Computed values

Calculations on AlIn3ScN5 (Imm2, No. 44) with MACE-MPA-0 (machine-learned potential) (remark: without LO-TO splitting) yield a top optical phonon of 634 cm⁻¹.
Calculations on Y5SbBi4 (I4/m, No. 87) with MACE-MPA-0 (machine-learned potential) (remark: without LO-TO splitting) yield a top optical phonon of 144 cm⁻¹.
With MACE-MPA-0 (machine-learned potential), we obtain for PdAgZn2 (Fm-3m) (remark: without LO-TO splitting) a top optical phonon of 151 cm⁻¹.
With PET-OMat-S (machine-learned potential), we obtain for Sn3Pd2 (P63/mmc, No. 194) (remark: without LO-TO splitting) a top optical phonon of 165 cm⁻¹.